Simulation summary

Compound; Space group; System; Method; Result
trigonal Al2 As3 In2 P1(11-20) surface; P3m1, no. 156; t_film = 8.2 Å; PBEsol; surface energy 0.54 J/m²
orthorhombic Pt1 S1 Si1; Pca2_1, no. 29; -; PBEsol; electron effective mass 0.28 electron masses